Simulation summary

ωB97M-V/SMD//B3LYP-D4 with no outer waters run on aqueous [ScF6]³⁻, octahedral, singlet finished: Sc charge in Knizia's intrinsic atomic orbital scheme = 1.38 e, mean partial charge per fluorine ligand in the intrinsic atomic orbital basis = -0.73 e